Computed values

[rev-vdW-DF2] CCCC(CF2)O* → CCCC(CF)O* + F*, Al/Cu-terminated η2-CuAl(001), axes b < c < a (remark: not checked against measurements; the surface itself rearranges): reaction energy E_rxn, non-interacting separate adsorbates = -1.60 eV
[r2SCAN+rVV10//rev-vdW-DF2] solid La(C13H28N3)3 (C13H28N3 has SMILES CC(C)N=C([N-]C(C)C)N(C(C)C)C(C)C), molecular solid in P21/c, primitive cell of 4 formula units, assumed to pack like the corresponding cerium compound (remark: the same calculation in rev-vdW-DF2 missed its lab check on differences between like compounds): static sublimation energy without vibrational contributions = 191.7 kJ mol⁻¹, Δ_subH at 298 K (approximated by static Δ_subE − 2RT) = 186.7 kJ mol⁻¹
[ωB97X-D3(BJ)] product adduct in the gas-phase ligand-exchange reaction of SnCl4 with Ga(CH3)3 to give Sn(CH3)Cl3 and Ga(CH3)2Cl, total electron spin 0: S_rel (298 K, 1 bar, separated reactants as zero) = -150.9 J/(mol K), length of the additional Cl-Ga bond between the two reactants = 2.50 Å, Mayer bond order of the additional Cl–Ga bond between the two reactants = 0.35, q_Hirshfeld (first reactant fragment) = -0.15 e
[rev-vdW-DF2] bare monoclinic ZrO2(-111), ordered monolayer of the phosphonic acid C12H24F3O3P (R-PO(OH)2 → RPO3H* + H*, R = 12,12,12-trifluorododecyl, H* on a surface anion), 4.51 molecules per nm², 2 per cell (remark: this kind of calculation missed its lab check; such changes were mostly too negative; a proton has passed between the heads, so the equation gives their average form): coating-induced work function change Δφ from the vacuum level shift under flat-band conditions = 0.78 eV
[GGA-PBEsol] Al in Fm-3m, randomly placed I atoms on Al sites, 2.9 per 100 lattice sites (remark: many defects may have changed form on relaxing; a cell changed shape, which a film might not allow): smallest nearest-neighbour separation between iodine atoms = 3.18 Å, smallest separation between any iodine atom and its nearest aluminum neighbour = 2.67 Å, smallest nearest-neighbour separation between aluminum atoms = 2.59 Å
[HSE06 ΔSCF on r2SCAN+rVV10 geometries] Ge(100)-p(2×2) (clean, buckled dimers), surface Ge atom (bonded to 3 Ge, and to P of the adsorbate; 0.5 Å below the adsorbate-free surface's top heavy atom) beside reacted PCl3 (split into Cl2P (on Ge) and Cl (on Ge)), surface concentration Γ = 0.78 nm⁻² (remark: its lab check passed, but had no case like this; a 3p hole stands in for the 3d one; other products may be lower): Ge 3d5/2 core ionization energy (relative to the vacuum level of the surface with no adsorbate, calibrated using one experimental peak) = 34.04 eV, Ge 3d5/2 relative binding energy (substrate line set to zero) = 0.22 eV
[HSE06 hybrid DFT] beta-gallium oxide, Mo substituting for Ga (MoGa), charge 0, spin 3/2, on the Ga site with 6 O at a mean 2.00 Å, about Cs symmetry, nucleus: Ga with 4 O at 1.82 to 1.86 Å, 3.4 Å from the atom with the most spin, mean of 2 alike (remark: the isotropic part lacks core polarization): smallest-magnitude principal value of the ⁶⁹Ga hyperfine tensor = 16.9 MHz, middle principal value of A(⁶⁹Ga) by magnitude = 17.1 MHz, largest-magnitude principal value of the ⁶⁹Ga hyperfine tensor = 19.8 MHz
[LAK on r2SCAN geometries] amorphous multicomponent oxide with In, Ga and Zn cations in a mole ratio of 1:1:2, O atom (bonded to 3 In and 1 Zn; 3.96 Å from the defect) at an O vacancy with one H 3.7 Å away (charge -1; as H on metal; the missing O was bonded to 2 Ga and 1 Zn; the metals nearest to the vacant site are Zn at 1.4 Å, In at 1.9 Å, Zn at 2.3 Å, Ga at 3.0 Å and Zn at 3.3 Å) (remark: such values missed their lab check; a learned potential made the glass; metals trap two of the electrons, and in HSE06 such forms are almost never as stable as charge +1): ¹⁷O QCC (C_Q) = -1.67 MHz
[harmonic transition-state theory on r2SCAN+rVV10//rev-vdW-DF2] Ni(CH2CHCH2)2* + H* → Ni(CH2CHCH2)* + CH3CHCH2* on Al-terminated Ni2Al3(10-11) (remark: the same calculation in rev-vdW-DF2 missed its lab check on barriers; a lower path, on which other bonds change too, may exist; an earlier saddle may be higher): log10 of the forward rate constant in s⁻¹ at 200 °C, per site at unit coverages = -1.3, log10 of the forward rate constant in s⁻¹ at 300 °C, per site at unit coverages = 1.2, log10 of the forward rate constant in s⁻¹ at 400 °C, per site at unit coverages = 2.9, 300 °C reverse rate constant per site at unit coverages, log10(k/s⁻¹) = -5.2
[RPBE//r2SCAN+rVV10] silylated a-SiO2 (OSiMe3: 2.1 nm⁻², OH: 2.1 nm⁻²), etch step (*O)3Si(OH) + HF(g) + NH3(g) → (*O)3SiF + H2O(g) + NH3(g) (HF replacing OH, with NH3 as the proton's relay), reaction site: Si, initial bonds to O: 1.60, 1.61, 1.62 and 1.65 Å, bond broken: 1.62 Å, cell area: 1.45 nm² (remark: r2SCAN+rVV10 missed its lab check on barriers; one patch of a glass that a learned potential made; one site of one small amorphous model): transition-state energy relative to the separated reactants = 0.68 eV, reverse activation barrier with respect to the adsorbed final state = 1.31 eV
[optB88-vdW//rev-vdW-DF2] Si2Cl6* → 2 SiCl3* on Si-terminated Mo3Si(110) with 3.0 PF3/nm² preadsorbed, simulation cell of 1.35 nm² in the surface plane (remark: the same calculation in rev-vdW-DF2 missed its lab check on clean surfaces' barriers; the layer rearranges into a higher form than its reference, and a lower one may exist; any barrier to entering the layer is left out; only an estimate, as no saddle converged): apparent activation barrier, referenced to the gas-phase reactant = -0.18 eV
[r2SCAN meta-GGA] HZO in Pc, No. 7, Cr substituting for Hf (CrHf), total magnetic moment 3 μB for q = -1 and 4 μB for q = -2 (remark: from an extrapolated curve; such barriers missed their lab check, and real ones can be far lower): classical activation energy for electron capture at charge -1, from the CC diagram = 0.03 eV, Marcus activation energy for electron capture by the defect in charge state -1 = 0.04 eV
[PBEsol on HSE06 geometries] rutile TiO2 in P42/mnm, Ru on Ti's site, charge +2, spin 1, about C2 symmetry, nucleus: O with 1 Ru at 1.84 Å and 2 Ti at 2.12 to 2.13 Å, 1.84 Å from the atom with the most spin, mean of 2 alike: isotropic hyperfine interaction with the oxygen-17 nucleus = -0.44 MHz, A_dip(¹⁷O) (A∥ = A_iso + 2A_dip) = -9.08 MHz, CQ(¹⁷O) = -2.30 MHz, local spin population from Voronoi analysis = 0.096 electrons
[r2SCAN meta-GGA] amorphous InGaZnO4 (cooled at 3 K/ps), O atom (bonded to 1 In, 1 Ga and 2 Zn; 3.58 Å from the defect) at interstitial H (charge -1; as H on metal; nearest metals Zn at 1.6 Å, Ga at 1.7 Å, Zn at 3.0 Å, Ga at 3.2 Å and In at 3.3 Å) (remark: such values missed their lab check; a learned potential made the glass; usually not the lowest form at this charge; the sign means little, as η is near 1): ¹⁷O QCC (C_Q) = 2.96 MHz, asymmetry parameter of the nuclear quadrupole interaction = 0.92
[r2SCAN ΔSCF on r2SCAN+rVV10 geometries] hydroxylated bixbyite Y2O3(111), with 3.1 bridging OH per nm², C atom (in C2H3O2; bonded to 2 O and C) of reacted acetic acid (split into C2H3O2 (on Y) and H (on O)), coverage 0.52 per nm² (remark: not checked against measurements; other products may be lower): initial-state contribution to the C 1s core-level shift relative to C bonded to 2 O and C in gas-phase AcOH = -0.61 eV
[PBEsol on rescaled r2SCAN geometries] Mo in Im-3m, Ta-O pair (Ta on Mo's site and interstitial O), 108-site supercell (remark: not checked against measurements; only an order of magnitude, with no vibrational entropy): common logarithm of the equilibrium pair formation constant at 100 °C (pairs over the product of unbound solutes, each normalised per host atom, at infinite dilution) = 4.3, common logarithm of the equilibrium pair formation constant at 400 °C (pairs over the product of unbound solutes, each normalised per host atom, at infinite dilution) = 2.7
[GGA-PBEsol] CaF2 in Fm-3m, O migration by the interstitial mechanism, path: the lowest for long-range travel, charge 0 (remark: a rival form or path lies close; not checked against measurements): lowest principal value of the elastic dipole difference, saddle point minus orientation-averaged ground state (positive = expansive) = 1.0 eV, intermediate principal component of the activation elastic dipole, saddle point minus orientation-averaged ground state (positive if it expands the crystal) = 4.2 eV, largest principal value of the saddle-point elastic dipole tensor relative to the orientationally averaged ground-state dipole tensor (positive for lattice expansion) = 4.7 eV
[rev-vdW-DF2//r2SCAN+rVV10] otherwise H-covered InN(0001), reaction In(CH3)3(g) + NH2* → NH(In(CH3)2)* + CH4(g) (exchange with a surface group; the two bonds swap partners) at a surface In atom, H on three top atoms in four, a neighbouring In bears H, 1.30 nm² cell (remark: not checked against measurements; the surface rearranged as it relaxed): binding energy before reaction (negative if bound) = -0.53 eV
[r2SCAN meta-GGA] amorphous multicomponent oxide with In, Ga and Zn cations in a mole ratio of 2:1:3, Ga atom (bonded to 5 O; 3.93 Å from the defect) at an O vacancy holding two H (charge 0; as two H on metals; the missing O was bonded to 4 In; nearest metals In at 2.2 Å, In at 2.3 Å, In at 2.4 Å, In at 2.8 Å and Zn at 3.0 Å) (remark: not checked against measurements; a learned potential made the glass; with the core hole its sign may differ): initial-state contribution to the Ga 1s binding energy shift from the average over Ga atoms in the defect-free film = -0.24 eV, Ga 1s BE shift (initial state only, same atom, defective minus pristine) = -0.04 eV
[LAK on r2SCAN geometries] a-In-Zn-O (cation ratio In:Zn = 2:1), Zn atom (bonded to 4 O; 3.01 Å from the defect) at interstitial H (charge -1; as H on metal; nearest metals In at 1.8 Å, Zn at 2.2 Å, Zn at 2.5 Å, In at 2.7 Å and In at 3.0 Å) (remark: such values missed their lab check; a learned potential made the glass; usually not the lowest form at this charge; includes a lasting rearrangement of the glass): nuclear quadrupole coupling constant C_Q of ⁶⁷Zn = 24.0 MHz
[r2SCAN meta-GGA] interstitial H in amorphous In-W-Zn-O with an In:W:Zn atomic ratio of 3:1:2, -1 charge state, OH with O bonded to Zn (1.99 Å) and In×2 (2.31/2.35 Å), d(H···O) = 1.75 Å to the next O (remark: a learned potential made the glass; this method's wavenumbers just missed their lab check): ω(O-H), harmonic stretch = 3248 cm^-1, O-H bond length = 0.988 Å, H Bader charge = 0.61 e
[HISS] gallium phosphide, vacant Ga site (VGa), total magnetic moment 2 μB for q = -1 and 1 μB for q = -2 (remark: the carrier changes its orbital on the way; from an extrapolated curve; such barriers missed their lab check, and real ones can be far lower): classical activation energy for electron capture at charge -1, from the CC diagram = 0.88 eV
[r2SCAN-D4//ωB97X-D3(BJ)] gaseous CuCl(NMe3), name: chloro(trimethylamine)copper (remark: not checked against measurements; the ion is at best metastable; a dipole-bound anion wouldn't show in this basis): adiabatic electron affinity (AEA) with the anion as a loose complex of fragments = -0.32 eV
[BEEF-vdW on rescaled rev-vdW-DF2 geometries] near-surface diffusion of N deeper into Si/Ti-terminated TiSi(210), axes b < c < a, the most weakly bound atom of an adsorbed layer of 5.1 N atoms/nm² (5 per cell), with the others left on the surface, from its most stable site on the surface to that up to 2.15 Å deep (remark: not checked against measurements): overall energy barrier without zero-point correction = 1.20 eV
[r2SCAN+rVV10] clean GaSb(110) surface, reaction PH2C(CH3)3(g) → PHC(CH3)3* + H* (dissociative adsorption; PHC(CH3)3 goes to the Ga atom and H to the Sb atom) at two bonded surface atoms (bare Ga and bare Sb), 1.58 nm² slab cell: ΔZPE‡ (transition state minus adsorbed state) = -0.13 eV, zero-point correction to ETS, with the separated reactants as the zero of energy = -0.10 eV, ZPE shift of the initial-state adsorption energy (before reaction) = 0.03 eV, zero-point energy correction to the reaction energy from the separated reactants to the product = -0.05 eV
[ωB97M-V//ωB97X-D3(BJ)] product adduct in the gas-phase ligand-exchange reaction of GeH2Cl2 with AlH3 to give GeH3Cl and AlH2Cl, total electron spin 0 (remark: not checked against measurements): ΔH(298 K) relative to separated reactants = -141.9 kJ mol⁻¹
[HSE06 hybrid DFT] Si dangling bond (backed by three O) with Sb in place of the Si near the interface of SiO2 on Si0.5Ge0.5(001) strained to Si, a-SiO2 side of interface 2, d = 3.2 Å (remark: one site in one model): net spin magnetic moment in charge state 0 = 0.00 μB, minimum bond length at the Sb atom (Sb–O bond), charge state 0 = 1.928 Å, Q(Sb) from IAO analysis, charge state 0 = 1.58 e
[r2SCAN+rVV10] amorphous GeSe, reaction Ge-Se + HF → Ge-F + H-Se of one molecule with one Ge-Se bond, at one 2.4 Å bond picked as typical, with the attacked Ge bonded to 4 Se, and the leaving Se to 2 Ge at an angle of 98° to the bond (remark: a learned potential made the glass; the highest of 2 saddles): zero-point energy (ZPE) contribution to the transition state energy, referenced to the isolated molecule and the empty glass = -0.06 eV
[B3LYP-D4/C-PCM with 12 explicit outer waters] aqueous [Ni(C3H4N2)3(H2O)3]²⁺, octahedral, triplet, ligand bound by 3 ring N, protonated at ring N ×3; ligand, in any protonation state: imidazole: Ni–N(ligand ring) bond length (mean) = 2.078 Å, average nickel–water bond length = 2.148 Å, number of solute–outer water hydrogen bonds with the solute as donor = 6, total number of HBs accepted from the outer solvating waters = 1
[LAK on r2SCAN geometries] a-Ga-Zn-O (cation ratio Ga:Zn = 1:1), Ga atom (neighbours O at 1.83, 1.84, 1.85 and 1.86 Å; nearest metal Ga at 2.99 Å; 4.79 Å from the defect) at an O vacancy holding one H (charge 0; as H on metal; the missing O was bonded to 1 Ga and 3 Zn; nearest metals Zn at 1.8 Å, Ga at 1.9 Å, Zn at 1.9 Å, Zn at 2.0 Å and Zn at 3.7 Å) (remark: not checked against measurements; a learned potential made the glass; it may ionize in a larger cell; the isotropic part lacks core polarization; this form is never the stable one in HSE06): isotropic component of the ⁶⁹Ga hyperfine coupling tensor = 72.5 MHz, smallest-magnitude principal value of the ⁶⁹Ga hyperfine tensor = 69.9 MHz, ⁶⁹Ga hyperfine coupling Ayy (intermediate-magnitude principal value) = 70.4 MHz, largest-magnitude principal value of the ⁶⁹Ga hyperfine tensor = 77.2 MHz
[HISS] N substituting for O near the a-Al2O3/a-In3GaZn2O8 interface, 0.1 Å into the amorphous In3GaZn2O8 from interface 1, at a site bonded to 1 Al + 1 Ga + 1 In, Fermi level at the VBM of amorphous In3GaZn2O8, against N2 molecules and O2 molecules (remark: one site in one model; not converged with the cell's size; not checked against measurements): formation energy (q = +1) = 3.06 eV
[optB88-vdW on rev-vdW-DF2 geometries] Si(111), with one OH on each top Si atom, ordered monolayer of the silanetriol C18H40O3Si (O-H* + R-Si(OH)3 → O-Si(OH)2R* + H2O, R = octadecyl), areal density 3.91 nm⁻², 2-molecule supercell (remark: not checked against measurements; the silanes aren't cross-linked): ΔE_rxn per molecule (vs uncoated surface + gas, negative if favourable) = -2.95 eV